Simulation summary

Formula  Space group  Method  Volume [Å3/atom]
SrTiF5  P21/c  r2SCAN+U  13.7
Nb$_4$VMo$_3$  Pmmm, #47  DFT (r2SCAN)  16.6
Ba$_2$GdO$_4$  I4/mmm, #139  DFT (r2SCAN)  18.5
Ca$_4$IrGa$_3$  Pmm2, #25  DFT (r2SCAN)  25.2
Y$_2$In$_2$AlSn$_3$  Pmmm, #47  DFT (r2SCAN)  24.4
TlAlGeO$_4$  P31c, #159  DFT (r2SCAN)  15.9
N$_3$H  Cc, #9  r2SCAN+rVV10  11.4
Ra$_3$MgTa$_2$O$_9$  P-3m1, #164  DFT (r2SCAN)  14.3
CrTa$_4$Te$_4$  Pbam, #55  r2SCAN+rVV10  26.3
Sc$_5$Pt$_3$  P6$_3$/mcm, #193  DFT (r2SCAN)  19.4
(NH$_4$)$_2$HPO$_3$·H$_2$O  P2$_1$/c, #14  r2SCAN+rVV10  8.7
SrAu$_4$In$_6$  I-42m, #121  DFT (r2SCAN)  25.3
YZrP$_2$  R-3m, #166  DFT (r2SCAN)  20.4
Sr$_2$Zn$_3$F$_{10}$  C2/m, #12  DFT (r2SCAN)  12.6
C10H10ClNO3  P21  r2SCAN+rVV10  9.3
MnAlO$_3$  P-1, #2  r2SCAN+U  9.4